Relaxed structures from a DFT study of interstitial B in Ga3AlP4 (P-43m)

They can include metastable forms and reference structures, such as a clean host or a free molecule. Learned potentials proposed many of the starting structures, and made any amorphous part.

A periodic cell (Al12BGa36P48, atomic moments summing to 0.4 μB), relaxed in r2SCAN:
97
Lattice="5.4595 10.9189 5.4595 5.4595 5.4595 -10.9189 -5.4595 10.9189 -5.4595" pbc="T T T"
P 1.366 17.773 -15.008
Ga 2.677 16.372 -13.625
P 1.333 14.99 -12.289
P 4.03 17.673 -12.243
Al 5.446 5.515 -10.911
Al 0.01 10.975 -10.932
Ga 2.732 13.649 -10.93
Al 5.455 16.336 -10.909
Al -0.004 16.376 -10.923
Ga 2.73 19.105 -10.898
P 4.089 9.53 -9.585
P 1.373 12.315 -9.552
P -1.37 15.027 -9.557
P 4.139 20.462 -9.572
P 4.087 14.997 -9.54
P 1.363 17.731 -9.546
P 6.787 17.674 -9.486
Ga 5.449 8.19 -8.187
Ga 0.047 8.301 -8.208
Ga 2.755 10.915 -8.24
Ga -2.734 10.954 -8.192
Ga 5.482 13.645 -8.191
Ga -0.002 13.67 -8.177
Ga 2.729 16.37 -8.173
Ga 0.007 19.094 -8.176
Ga 5.452 19.095 -8.162
Ga 2.785 21.817 -8.214
Ga 5.45 24.555 -8.219
Ga 8.162 16.359 -8.135
P 4.139 12.216 -6.886
P 1.37 20.509 -6.869
P 4.086 6.815 -6.83
P 6.839 9.538 -6.832
P 1.412 9.605 -6.831
P -1.36 12.298 -6.818
P 1.379 15.009 -6.787
P 6.806 15.003 -6.78
P 4.074 17.74 -6.794
P 9.539 17.77 -6.837
P 6.813 20.491 -6.826
P 4.084 23.229 -6.839
Ga 2.718 13.497 -5.555
Ga 2.711 2.754 -5.467
Ga 2.721 8.184 -5.472
Al -0.011 10.904 -5.471
Al 5.47 10.875 -5.463
Ga 8.214 13.635 -5.465
Ga -2.717 13.671 -5.46
Ga 8.159 19.096 -5.469
Ga 2.75 19.209 -5.5
Ga -2.748 8.299 -5.412
Al 5.415 16.367 -5.413
Al 0.113 16.416 -5.346
P 4.211 14.694 -4.217
P 1.321 6.819 -4.139
P 4.093 9.524 -4.09
P 1.357 12.23 -4.105
P 6.893 12.212 -4.129
P -1.325 15.01 -4.078
P 9.553 15.031 -4.107
P 6.789 17.748 -4.081
P 4.113 20.551 -4.117
P -1.37 9.605 -4.048
P 1.453 17.976 -4.007
Ga -0.006 2.754 -2.749
Ga 2.732 5.473 -2.728
Ga -0.012 8.184 -2.738
Ga 2.735 10.887 -2.726
Ga -0.096 13.493 -2.743
Ga 5.558 13.502 -2.717
Ga 2.728 15.543 -2.725
Ga -2.712 16.371 -2.727
Ga 8.172 16.376 -2.738
B 2.728 17.47 -2.718
Ga -0.041 19.21 -2.712
P 1.363 4.107 -1.371
P -1.368 6.815 -1.375
P 1.369 9.527 -1.368
P 4.109 12.234 -1.35
P 6.78 15.024 -1.383
P -1.332 17.742 -1.383
P 4.012 17.991 -1.449
P 4.144 6.805 -1.314
P 1.344 20.549 -1.347
P 1.24 14.688 -1.245
Al 5.352 16.436 -0.108
Al -0.005 5.455 -0.004
Ga 2.74 8.177 0.008
Al 5.472 10.894 0.011
Al 0.048 16.365 -0.044
Ga 2.744 13.501 0.1
P 4.076 15.025 1.321
P 1.379 17.747 1.33
P 1.373 6.808 1.361
P 4.048 9.592 1.369
P 6.812 12.302 1.351
Ga 2.722 16.376 2.714

A periodic cell (Al6BGa18P24, atomic moments summing to 0.4 μB), relaxed in r2SCAN with forces of up to 0.41 eV/Å left:
49
Lattice="-5.4595 -5.4595 5.4595 -5.4595 5.4595 5.4595 -5.4595 0 -10.9189" pbc="T T T"
Ga -8.101 0.016 -8.267
P -9.446 -1.359 -6.902
P -6.749 1.351 -6.869
Ga -8.136 -2.767 -5.526
Al -10.797 0.001 -5.524
Al -5.439 -0.024 -5.459
Ga -8.144 2.704 -5.544
P -11.981 -1.488 -4.195
P -9.46 -4.133 -4.12
P -6.807 -1.391 -4.116
P -9.487 1.383 -4.142
P -4.12 1.354 -4.052
Ga -8.188 -0.017 -2.755
Ga -10.883 2.712 -2.775
Ga -5.605 2.689 -2.817
Ga -10.758 -2.78 -2.699
Ga -5.457 -2.731 -2.716
Ga -2.724 0.11 -2.578
P -12.256 1.307 -1.463
P -6.893 -4.041 -1.355
P -9.546 4.084 -1.38
P -4.112 -1.359 -1.323
P -9.514 -1.35 -1.332
P -6.872 1.353 -1.349
Ga -8.238 -2.732 0.049
Al -16.221 -0.079 -0.028
Al -5.589 -0.091 0.012
Al -10.909 0.011 -0.025
Ga -8.222 2.744 0.036
P -12.315 -1.361 1.279
P -6.863 -1.449 1.434
P -4.308 1.239 1.435
P -9.563 1.351 1.386
P -6.893 4.148 1.439
Ga -5.325 -2.76 2.678
Ga -13.612 -0.026 2.725
Ga -8.216 -0.054 2.779
Ga -5.562 2.719 2.769
P -9.913 -1.226 3.958
P -6.847 1.317 4.127
P -6.573 -4.037 4.183
B -7.027 -2.584 5.291
Ga -8.978 -2.683 5.418
Ga -8.178 2.716 5.449
Al -11.058 0.083 5.498
P -9.491 1.295 6.767
P -6.765 4.083 6.76
Ga -8.088 -0.147 8.032
P -9.488 -1.441 9.451

A periodic cell (Al12BGa36P48, atomic moments summing to 0.4 μB), relaxed in r2SCAN with forces of up to 0.16 eV/Å left:
97
Lattice="5.4595 10.9189 5.4595 5.4595 5.4595 -10.9189 -5.4595 10.9189 -5.4595" pbc="T T T"
Ga 2.702 16.357 -13.663
P 1.356 14.988 -12.295
P 4.038 17.729 -12.287
P 4.035 23.273 -12.309
Ga 2.703 13.568 -10.964
Ga -2.684 13.645 -10.914
Al 5.333 16.297 -10.925
Al 0.011 16.367 -10.917
Ga 2.701 19.113 -10.913
Al 5.315 21.927 -10.896
P 4.091 9.553 -9.562
P 1.351 12.249 -9.558
P 6.798 12.302 -9.562
P 4.012 14.94 -9.56
P -1.342 15.015 -9.536
P 6.561 17.645 -9.459
P 1.351 17.742 -9.548
P 4.051 20.477 -9.532
Ga 2.807 5.481 -8.181
Ga 0.027 8.156 -8.16
Ga 5.468 8.193 -8.2
Ga -2.657 10.888 -8.167
Ga 2.732 10.912 -8.184
Ga 8.159 10.938 -8.193
Ga 0.011 13.632 -8.179
Ga 5.44 13.651 -8.182
Ga 2.702 16.359 -8.183
Ga 0.007 19.121 -8.171
Ga 2.714 21.85 -8.174
Ga 5.472 24.532 -8.2
Ga 5.339 19.109 -8.101
P 6.837 20.444 -6.858
P 4.13 6.864 -6.792
P 1.385 9.551 -6.803
P 6.81 9.564 -6.826
P -1.327 12.269 -6.792
P 4.087 12.283 -6.81
P 1.357 15.002 -6.805
P 6.799 15.06 -6.85
P 4.044 17.703 -6.766
P 1.409 20.437 -6.809
P 4.116 23.179 -6.819
Al 0.113 5.475 -5.478
Ga -2.732 13.635 -5.472
Ga 8.174 13.714 -5.491
Al -0.001 16.382 -5.452
Ga 8.194 19.094 -5.465
Al 5.475 21.794 -5.469
Ga 2.785 8.252 -5.407
Al 0.034 10.907 -5.422
Al 5.466 10.936 -5.446
Ga 2.73 13.647 -5.434
Al 5.454 16.372 -5.425
Ga 2.718 19.073 -5.409
P 1.419 6.867 -4.09
P -1.364 9.546 -4.089
P -4.102 12.279 -4.114
P 6.877 12.296 -4.148
P -1.427 15.036 -4.138
P 4.101 14.995 -4.057
P 9.584 15.009 -4.104
P 1.356 17.722 -4.058
P 6.851 17.728 -4.081
P 4.131 20.429 -4.082
P 4.112 9.645 -4.009
P 1.371 12.299 -4.045
Ga -0.14 13.623 -2.808
Ga 5.581 13.667 -2.773
Ga 0.12 2.689 -2.669
Ga 2.752 5.473 -2.723
Ga 0.02 8.195 -2.728
Ga 2.732 16.337 -2.678
Ga 0.003 19.12 -2.728
Ga 2.782 11.049 -2.585
P 1.029 15.163 -1.494
P -1.366 6.762 -1.438
P 6.915 15.029 -1.386
P 1.392 20.465 -1.367
P 1.402 4.116 -1.338
P 4.104 6.84 -1.35
P 1.363 9.587 -1.34
P 4.374 12.371 -1.266
P 4.112 17.707 -1.336
B 3.874 13.783 -0.127
Al -0.008 5.458 -0.008
Ga 2.726 8.201 0.009
Ga 1.936 13.69 -0.033
Ga 2.744 19.088 0.001
Al 0.01 21.823 -0.018
Al 5.576 10.872 0.051
P 4.357 14.912 1.301
P 1.375 17.703 1.341
P 4.099 9.575 1.358
P 6.918 12.258 1.398
Ga 2.779 16.249 2.608
Ga 2.735 10.955 2.703
P 4.112 12.285 4.083

A periodic cell (Al6BGa18P24, charge +2, atomic moments summing to 0.5 μB), relaxed in r2SCAN with forces of up to 0.10 eV/Å left:
49
Lattice="-5.4595 -5.4595 5.4595 -5.4595 5.4595 5.4595 -5.4595 0 -10.9189" pbc="T T T"
P -6.823 1.376 -6.83
Al -5.462 0.012 -5.475
Ga -8.172 2.752 -5.469
Ga -8.191 -2.765 -5.417
Al -10.888 0.036 -5.326
P -9.588 -4.085 -4.097
P -12.256 -1.359 -4.08
P -6.863 -1.331 -4.121
P -9.519 1.416 -4.066
P -4.111 1.363 -4.074
Ga -5.508 -2.704 -2.75
Ga -10.902 -2.725 -2.702
Ga -13.633 -0.012 -2.727
Ga -8.192 0.009 -2.715
Ga -2.737 -0.013 -2.746
Ga -5.489 2.732 -2.749
Ga -10.912 2.76 -2.724
P -6.835 -4.057 -1.357
P -15 -1.356 -1.37
P -4.092 -1.386 -1.393
P -12.314 1.406 -1.394
P -6.818 1.368 -1.369
P -9.552 4.12 -1.372
P -9.552 -1.335 -1.337
Ga -8.241 -2.752 0.011
Al -10.96 0.028 -0.012
Al -5.39 0.057 -0.035
Ga -8.176 2.754 -0.033
P -9.61 1.442 1.304
P -4.021 1.435 1.283
P -6.831 4.104 1.349
P -12.291 -1.336 1.363
P -6.714 -1.24 1.489
Ga -2.676 0.07 2.637
Ga -5.376 2.79 2.641
Ga -5.439 -2.925 2.681
Ga -13.658 0.027 2.726
Ga -8.405 0.04 2.682
B -5.797 -0.346 3.072
P -4.224 -1.243 3.944
P -6.699 1.249 3.936
P -6.834 -4.126 4.085
P -9.586 -1.371 4.08
Ga -8.127 -2.665 5.402
Al -10.952 -0.006 5.427
Ga -8.202 2.727 5.447
P -9.507 1.297 6.758
P -6.808 4.073 6.785
Al -10.911 -0.006 10.901

A periodic cell (Al12BGa36P48, charge +2, atomic moments summing to 0.6 μB), relaxed in r2SCAN:
97
Lattice="5.4595 10.9189 5.4595 5.4595 5.4595 -10.9189 -5.4595 10.9189 -5.4595" pbc="T T T"
P 1.377 17.757 -14.984
Ga 2.645 16.27 -13.663
P 1.324 14.968 -12.256
P 4.074 23.323 -12.258
P 3.966 17.536 -12.154
Ga 2.73 8.203 -10.921
Al 0.004 10.942 -10.921
Al 5.462 10.911 -10.911
Ga 2.733 13.627 -10.913
Al -0.003 16.382 -10.91
Ga 2.719 19.158 -10.902
Al 5.381 21.968 -10.869
Al 5.479 16.276 -10.844
P 6.797 12.32 -9.561
P 1.383 17.746 -9.563
P 6.79 17.76 -9.57
P 4.095 20.506 -9.558
P 4.095 9.564 -9.55
P 1.365 12.289 -9.545
P -1.364 15.021 -9.549
P 4.073 14.978 -9.51
P 6.827 23.233 -9.538
Ga 2.727 5.487 -8.186
Ga 5.449 8.203 -8.182
Ga 2.734 10.928 -8.188
Ga -2.73 10.952 -8.184
Ga 0.006 13.662 -8.194
Ga 2.741 16.4 -8.179
Ga 0.039 19.104 -8.189
Ga 5.459 19.14 -8.187
Ga 8.183 21.839 -8.192
Ga 2.713 21.874 -8.198
Ga 5.422 24.567 -8.183
Ga 8.119 11.073 -8.093
Ga 5.448 13.65 -8.148
P 1.391 9.516 -6.859
P 4.105 6.828 -6.819
P 6.825 9.576 -6.83
P -1.331 12.294 -6.805
P 4.09 12.283 -6.798
P 1.356 15.036 -6.822
P 6.808 15.058 -6.839
P 4.094 17.783 -6.83
P 1.353 20.519 -6.841
P 6.824 20.491 -6.822
P 4.078 23.207 -6.821
Ga 2.729 2.743 -5.459
Ga 2.733 8.168 -5.456
Al -0.012 10.817 -5.526
Ga 2.742 13.696 -5.473
Al 5.452 16.409 -5.475
Al 0.08 16.504 -5.505
Ga 2.758 19.197 -5.489
Al 5.47 10.934 -5.442
Ga -2.697 13.614 -5.427
Ga 8.161 13.739 -5.432
P 1.497 12.079 -4.216
P 1.364 6.811 -4.09
P -1.369 9.534 -4.093
P 4.139 9.511 -4.111
P 6.816 12.327 -4.101
P 4.09 15.042 -4.096
P 9.559 15.058 -4.081
P 6.825 17.75 -4.115
P 1.384 17.864 -4.123
P 4.106 20.519 -4.087
P -1.298 15.22 -4.006
Ga 2.801 16.536 -2.823
Ga 5.471 19.116 -2.766
Ga -0.001 2.734 -2.73
Ga 2.737 5.455 -2.723
Ga -0.001 8.165 -2.729
Ga 2.817 10.814 -2.702
Ga 0 12.838 -2.726
Ga 5.464 13.682 -2.729
B 0 14.892 -2.728
Ga 0.002 19.185 -2.727
P 1.299 15.226 -1.451
P -1.359 6.81 -1.364
P 4.094 6.85 -1.379
P 1.369 9.53 -1.364
P 4.085 12.304 -1.391
P 6.83 15.033 -1.366
P 4.121 17.782 -1.356
P 1.375 20.513 -1.355
P 1.398 4.095 -1.331
Al 0.003 0.029 0.002
Ga 2.744 8.195 0.013
Al 5.454 10.951 0.002
Ga 2.698 13.621 -0.029
Al 5.459 16.377 -0.005
Ga 2.718 19.116 -0.009
P 4.061 15.02 1.331
P 4.085 9.59 1.356
P 6.823 12.305 1.362
Ga 2.731 10.954 2.723
P 4.095 12.304 4.095

A periodic cell (Al6BGa18P24, charge -2, atomic moments summing to 0.4 μB), relaxed in r2SCAN with forces of up to 0.24 eV/Å left:
49
Lattice="-5.4595 -5.4595 5.4595 -5.4595 5.4595 5.4595 -5.4595 0 -10.9189" pbc="T T T"
Ga -8.171 -0.122 -8.058
P -6.807 1.353 -6.814
P -9.598 -1.397 -6.709
Al -10.893 0.119 -5.456
Ga -8.212 -2.737 -5.382
Al -5.438 0.011 -5.442
Ga -8.041 2.787 -5.382
Al -10.851 5.367 -5.447
P -9.572 -4.117 -4.074
P -6.838 -1.343 -4.082
P -4.044 1.306 -4.077
P -9.502 1.426 -4.085
P -12.258 4.07 -4.048
Ga -11.047 -2.702 -2.841
Ga -2.63 -0.143 -2.84
Ga -5.455 -2.717 -2.732
Ga -8.214 0.006 -2.72
Ga -13.637 0.125 -2.667
Ga -10.872 2.74 -2.69
Ga -4.906 2.457 -2.172
P -6.871 -4.013 -1.363
P -9.658 -1.355 -1.411
P -4.078 -1.37 -1.382
P -9.518 4.136 -1.365
P -14.888 -1.37 -1.342
P -6.831 1.304 -1.345
P -12.263 1.435 -1.292
Ga -3.205 1.912 -0.379
Ga -8.15 2.735 -0.072
Ga -8.297 -2.717 -0.017
Al -5.504 -0.083 0.03
Al -10.952 -0.003 0.049
P -9.553 1.454 1.294
P -6.697 4.032 1.253
P -6.916 -1.392 1.384
P -12.119 -1.416 1.511
P -4.185 1.063 1.565
Ga -8.115 0.214 2.64
Ga -13.587 -0.009 2.703
Ga -5.322 2.758 2.701
Ga -5.546 -2.697 2.816
P -6.715 -4.341 4.027
P -6.756 1.484 4.072
P -9.381 -0.916 4.187
B -8.232 -1.621 5.502
Al -10.926 0.179 5.489
Ga -8.189 2.74 5.473
P -6.921 -1.148 6.744
P -9.578 1.477 6.909

A periodic cell (Al6BGa18P24, charge +1), relaxed in r2SCAN:
49
Lattice="-5.4595 -5.4595 5.4595 -5.4595 5.4595 5.4595 -5.4595 0 -10.9189" pbc="T T T"
P -6.85 1.357 -6.865
Ga -8.354 -2.73 -5.517
Al -5.437 0.029 -5.533
Ga -8.214 2.706 -5.497
P -6.735 -1.475 -4.235
P -9.593 -4.136 -4.12
P -9.556 1.314 -4.149
P -4.101 1.355 -4.122
Ga -10.955 -2.755 -2.777
Ga -8.183 -0.057 -2.803
Ga -2.734 -0.003 -2.761
Ga -10.887 2.741 -2.833
Ga -5.472 2.699 -2.761
Ga -5.455 -2.721 -2.62
P -9.534 -1.43 -1.443
P -6.829 1.303 -1.429
P -9.558 4.077 -1.409
P -4.073 -1.342 -1.348
P -12.201 1.442 -1.312
Al -10.914 -0.138 -0.057
Ga -8.134 2.733 -0.078
Ga -8.196 -2.75 -0.023
Al -5.476 -0.005 -0.009
B -11.093 2.52 0.121
P -9.66 1.441 1.234
P -12.304 -1.413 1.335
P -6.863 -1.361 1.332
P -4.112 1.368 1.334
P -6.832 4.083 1.353
Ga -5.496 -2.742 2.684
Ga -13.638 -0.006 2.686
Ga -8.247 -0.021 2.693
Ga -2.739 0 2.676
Ga -5.479 2.708 2.708
P -4.149 -1.335 4.012
P -6.878 1.341 4.042
P -6.847 -4.091 4.065
P -9.595 -1.377 4.063
P -12.29 1.334 4.092
P -4.121 4.075 4.078
Ga -8.212 -2.722 5.43
Al -5.509 -0.01 5.409
Ga -8.202 2.695 5.443
Al -5.494 5.444 5.413
Al -10.916 -0.023 5.463
P -6.843 -1.36 6.803
P -9.551 1.342 6.825
P -6.847 4.085 6.778
Ga -8.204 -0.025 8.197

A periodic cell (Al6BGa18P24, charge +2, atomic moments summing to 0.5 μB), relaxed in r2SCAN:
49
Lattice="-5.4595 -5.4595 5.4595 -5.4595 5.4595 5.4595 -5.4595 0 -10.9189" pbc="T T T"
P -6.836 1.345 -6.865
Al -5.397 0.012 -5.567
Ga -8.413 -2.713 -5.529
Ga -8.2 2.696 -5.505
P -6.697 -1.526 -4.269
P -9.552 1.318 -4.156
P -9.593 -4.121 -4.13
P -4.1 1.343 -4.126
Ga -10.961 -2.758 -2.778
Ga -8.21 -0.045 -2.781
Ga -2.723 0 -2.768
Ga -5.468 2.697 -2.775
Ga -10.839 2.775 -2.811
Ga -5.439 -2.712 -2.56
P -9.484 4.142 -1.475
P -9.529 -1.442 -1.449
P -6.827 1.315 -1.439
P -4.06 -1.326 -1.342
P -12.178 1.477 -1.276
Al -10.904 -0.169 -0.067
Ga -8.147 2.772 -0.122
Ga -8.2 -2.758 -0.018
Al -5.478 0.01 -0.016
B -11.285 2.329 0.308
P -9.693 1.477 1.206
P -12.291 -1.413 1.318
P -6.868 -1.355 1.315
P -4.109 1.365 1.333
P -6.834 4.074 1.34
Ga -13.591 0.035 2.638
Ga -5.509 -2.728 2.694
Ga -8.223 -0.063 2.733
Ga -2.726 0.004 2.67
Ga -5.477 2.707 2.693
P -4.156 -1.315 4.005
P -6.883 1.362 4.04
P -6.842 -4.09 4.066
P -9.606 -1.386 4.068
P -12.281 1.341 4.097
P -4.13 4.062 4.093
Ga -8.214 -2.733 5.429
Al -5.514 0.001 5.412
Al -5.496 5.445 5.418
Al -10.916 -0.022 5.467
Ga -8.193 2.711 5.453
P -6.842 -1.359 6.803
P -9.558 1.369 6.83
P -6.827 4.077 6.794
Ga -8.258 -0.067 8.17

A periodic cell (Al12BGa36P48, charge +2, atomic moments summing to 0.5 μB), relaxed in r2SCAN:
97
Lattice="5.4595 10.9189 5.4595 5.4595 5.4595 -10.9189 -5.4595 10.9189 -5.4595" pbc="T T T"
Ga 0.032 13.681 -13.661
P 1.386 15.036 -12.292
P 4.09 23.193 -12.256
Al 0.03 10.937 -10.949
Al 5.438 10.917 -10.934
Ga 2.742 13.662 -10.934
Al 0.021 16.405 -10.94
Ga 2.757 19.136 -10.944
P 4.101 9.549 -9.571
P 1.385 12.292 -9.578
P 4.112 15.027 -9.577
P 1.392 17.765 -9.588
P 4.13 20.483 -9.574
P 6.795 12.269 -9.546
P -1.329 15.052 -9.548
Ga 0.093 19.194 -8.259
Ga 2.758 5.483 -8.208
Ga 0.031 8.201 -8.225
Ga 5.477 8.206 -8.2
Ga 2.736 10.918 -8.209
Ga -2.689 10.952 -8.229
Ga 0.021 13.642 -8.215
Ga 5.441 13.658 -8.194
Ga 2.76 16.409 -8.227
Ga 8.166 16.391 -8.172
Ga 5.501 19.12 -8.214
Ga 2.8 21.914 -8.24
P 1.418 15.002 -6.882
P 4.13 17.755 -6.857
P 6.851 20.486 -6.852
P 1.445 20.551 -6.901
P 4.117 6.842 -6.841
P 1.376 9.558 -6.841
P 6.846 9.577 -6.844
P -1.339 12.296 -6.84
P 4.104 12.28 -6.84
P 6.833 15.007 -6.845
P 4.136 23.249 -6.833
Ga 2.805 19.191 -5.553
Ga 2.755 2.77 -5.477
Al 0.024 5.481 -5.48
Ga -2.698 8.197 -5.453
Ga 2.759 8.205 -5.487
Al -5.441 10.943 -5.455
Al 0.02 10.923 -5.48
Al 5.489 10.942 -5.482
Ga -2.716 13.633 -5.472
Ga 2.749 13.641 -5.48
Ga 8.199 13.681 -5.451
Al 0.031 16.238 -5.49
Al 5.484 16.404 -5.479
Ga 8.205 19.111 -5.493
B -0.361 18.747 -5.113
P 1.253 17.879 -4.235
P 1.397 6.859 -4.097
P -1.348 9.578 -4.11
P 4.116 9.577 -4.126
P -4.079 12.3 -4.099
P 1.378 12.297 -4.121
P 6.831 12.324 -4.12
P -1.362 14.999 -4.098
P 4.09 15.047 -4.135
P 9.577 15.035 -4.11
P 6.851 17.754 -4.123
P 4.127 20.496 -4.118
Ga -0.009 8.194 -2.752
Ga 2.769 10.951 -2.771
Ga 2.693 5.421 -2.747
Ga -2.712 5.479 -2.746
Ga -2.716 10.93 -2.737
Ga 0.017 13.636 -2.742
Ga 5.476 13.688 -2.743
Ga -2.709 16.388 -2.746
Ga 2.75 16.35 -2.708
Ga 0.028 19.137 -2.539
P 1.37 4.096 -1.352
P -1.353 6.839 -1.378
P 1.349 9.612 -1.432
P -1.352 12.3 -1.38
P 4.119 12.305 -1.39
P 1.363 15.021 -1.381
P 6.847 15.047 -1.385
P 4.101 17.775 -1.401
P 4.233 6.957 -1.256
P 1.433 20.534 -1.347
Al 5.541 10.965 -0.075
Ga 2.538 8.216 -0.02
Al 0 10.939 -0.016
Ga 2.77 13.667 -0.019
Al 0.033 16.386 0.009
P 4.229 9.436 1.235
P 1.402 12.283 1.322
P 6.853 12.311 1.34
P 4.115 15.045 1.341
P 1.385 17.766 1.352
Ga 5.476 13.667 2.69
P 4.133 12.278 4.053

A periodic cell (Al6BGa18P24, charge +3), relaxed in HSE06 with forces of up to 0.15 eV/Å left:
49
Lattice="-5.4595 -5.4595 5.4595 -5.4595 5.4595 5.4595 -5.4595 0 -10.9189" pbc="T T T"
P -6.84 1.329 -6.856
Al -5.393 0.005 -5.572
Ga -8.455 -2.711 -5.535
Ga -8.181 2.696 -5.505
P -6.704 -1.557 -4.263
P -9.564 1.324 -4.168
P -9.601 -4.126 -4.129
P -4.109 1.325 -4.124
Ga -10.969 -2.776 -2.773
Ga -2.714 -0.002 -2.779
Ga -5.464 2.7 -2.793
Ga -10.818 2.798 -2.809
Ga -8.282 0.048 -2.698
Ga -5.431 -2.705 -2.524
P -9.526 -1.462 -1.453
P -9.467 4.169 -1.491
P -6.801 1.324 -1.421
P -4.04 -1.313 -1.338
P -12.173 1.497 -1.239
Al -10.898 -0.174 -0.072
Ga -8.145 2.794 -0.144
Ga -8.208 -2.781 -0.011
Al -5.454 0.012 -0.006
Al -0.043 -0.012 -0.038
B -11.333 2.319 0.337
P -9.746 1.512 1.186
P -12.283 -1.407 1.312
P -6.855 -1.367 1.29
P -4.091 1.371 1.33
P -6.836 4.062 1.331
Ga -13.576 0.049 2.619
Ga -5.515 -2.733 2.7
Ga -2.721 0.003 2.666
Ga -5.456 2.717 2.676
Ga -8.111 -0.151 2.821
P -4.165 -1.304 3.993
P -6.863 1.394 4.034
P -6.845 -4.098 4.062
P -9.619 -1.386 4.071
P -12.285 1.338 4.099
P -4.123 4.064 4.109
Ga -8.205 -2.737 5.419
Al -5.516 0.008 5.402
Al -10.929 -0.017 5.465
Ga -8.187 2.719 5.454
P -6.822 -1.366 6.794
P -9.571 1.388 6.814
P -6.822 4.069 6.802
Ga -8.342 -0.144 8.064

A periodic cell (Al6BGa18P24, charge +2, net moment 1 μB), relaxed in HSE06:
49
Lattice="-5.4595 -5.4595 5.4595 -5.4595 5.4595 5.4595 -5.4595 0 -10.9189" pbc="T T T"
P -6.79 -1.353 -9.511
Ga -8.176 -0.028 -8.141
P -9.553 -1.4 -6.823
P -6.815 1.357 -6.822
Al -5.462 -0.006 -5.47
Ga -8.17 2.708 -5.465
Ga -8.186 -2.753 -5.438
Al -10.894 5.452 -5.43
P -9.611 1.354 -4.162
P -9.543 -4.1 -4.08
P -12.277 -1.389 -4.097
P -6.85 -1.337 -4.112
P -4.094 1.328 -4.098
Ga -8.268 -0.018 -2.767
Ga -10.908 -2.744 -2.72
Ga -5.535 -2.594 -2.654
Ga -13.549 -0.018 -2.674
Ga -2.721 0.013 -2.719
Ga -5.538 2.596 -2.743
Ga -10.906 2.696 -2.721
P -6.917 1.308 -1.353
P -9.564 4.107 -1.389
P -9.542 -1.385 -1.343
P -14.968 -1.338 -1.33
P -4.111 -1.293 -1.328
P -12.203 1.353 -1.281
Ga -8.203 -2.85 -0.076
Ga -8.114 2.854 -0.065
Al -5.485 0.052 0.022
Al -10.856 -0.051 0.075
P -6.682 -1.599 1.245
P -6.789 4.171 1.347
P -12.264 -1.402 1.387
P -4.11 1.319 1.442
P -9.472 1.545 1.461
Ga -8.186 -0.843 2.737
Ga -13.642 -0.025 2.699
B -8.18 1.222 2.745
Ga -5.365 2.868 2.669
Ga -5.361 -2.858 2.762
P -12.246 1.318 4.038
P -6.881 1.547 4.021
P -6.801 -4.131 4.116
P -9.68 -1.605 4.235
Al -5.504 -0.05 5.407
Al -10.871 0.052 5.457
Ga -8.242 2.854 5.543
Ga -8.153 -2.852 5.552
P -9.442 1.311 6.833

A periodic cell (Al6BGa18P24, charge +1), relaxed in HSE06 with forces of up to 0.11 eV/Å left:
49
Lattice="-5.4595 -5.4595 5.4595 -5.4595 5.4595 5.4595 -5.4595 0 -10.9189" pbc="T T T"
P -6.825 -1.324 -9.549
P -6.839 1.378 -6.798
Ga -8.211 -2.701 -5.483
Al -5.48 -0.092 -5.548
Ga -8.091 2.765 -5.34
P -3.968 1.11 -4.219
P -9.613 -4.014 -4.116
P -6.849 -1.358 -4.107
P -9.539 1.365 -4.089
Ga -11.04 -2.71 -2.77
Ga -10.916 2.745 -2.78
Ga -5.476 -2.679 -2.721
Ga -8.311 -0.118 -2.737
Ga -2.632 -0.11 -2.715
Ga -5.479 1.873 -2.708
P -12.301 1.427 -1.407
P -9.521 4.088 -1.444
P -6.874 -3.973 -1.322
P -9.7 -1.385 -1.344
P -4.091 -1.36 -1.346
P -14.939 -1.339 -1.282
P -6.985 1.09 -1.213
Ga -8.264 -2.648 0.041
Al -10.895 0.169 -0.041
Ga -8.141 2.807 -0.03
Al -5.46 -0.103 0.103
P -4.107 1.379 1.344
P -9.535 1.493 1.34
P -6.709 4.077 1.351
P -6.878 -1.376 1.461
P -12.214 -1.089 1.462
B -10.932 -1.618 2.737
Ga -2.743 0.029 2.731
Ga -8.13 0.192 2.691
Ga -5.479 -2.718 2.789
Ga -13.725 0.185 2.773
Ga -5.362 2.754 2.775
P -9.64 -1.087 3.997
P -6.858 -4.092 4.1
P -4.113 -1.325 4.1
P -6.785 1.448 4.124
Ga -8.312 -2.694 5.346
Al -5.47 -5.435 5.467
Al -5.47 0.025 5.46
Al -10.964 0.163 5.508
Ga -8.187 2.761 5.49
P -6.92 -1.34 6.747
P -9.555 1.425 6.87
Ga -8.199 0.018 8.192

A periodic cell (Al6BGa18P24, net moment 1 μB), relaxed in HSE06 with forces of up to 0.11 eV/Å left:
49
Lattice="-5.4595 -5.4595 5.4595 -5.4595 5.4595 5.4595 -5.4595 0 -10.9189" pbc="T T T"
P -6.824 -1.316 -9.551
P -6.841 1.382 -6.788
Ga -8.214 -2.702 -5.489
Al -5.477 -0.109 -5.548
Ga -8.075 2.795 -5.318
P -3.977 1.081 -4.219
P -9.629 -3.998 -4.118
P -6.851 -1.372 -4.105
P -9.528 1.367 -4.082
Ga -11.051 -2.703 -2.771
Ga -10.912 2.748 -2.782
Ga -5.47 -2.703 -2.724
Ga -8.308 -0.134 -2.726
Ga -2.636 -0.129 -2.728
Ga -5.477 1.924 -2.719
P -12.291 1.433 -1.409
P -9.518 4.08 -1.444
P -6.881 -3.986 -1.328
P -9.705 -1.394 -1.34
P -4.088 -1.369 -1.344
P -14.934 -1.326 -1.278
P -6.971 1.07 -1.227
Al -10.908 0.145 -0.024
Ga -8.124 2.789 -0.043
Ga -8.277 -2.667 0.052
Al -5.465 -0.113 0.101
P -4.1 1.382 1.333
P -9.519 1.472 1.339
P -6.699 4.064 1.349
P -6.884 -1.38 1.459
P -12.218 -1.071 1.467
B -10.938 -1.589 2.744
Ga -2.742 0.041 2.733
Ga -13.728 0.165 2.744
Ga -8.132 0.166 2.726
Ga -5.49 -2.715 2.793
Ga -5.347 2.758 2.777
P -9.642 -1.07 4.002
P -6.875 -4.094 4.096
P -4.118 -1.318 4.098
P -6.768 1.462 4.125
Ga -8.325 -2.661 5.327
Al -5.476 -5.419 5.462
Al -5.464 0.041 5.464
Al -10.953 0.144 5.495
Ga -8.185 2.757 5.495
P -6.923 -1.324 6.748
P -9.569 1.435 6.877
Ga -8.201 0.041 8.193
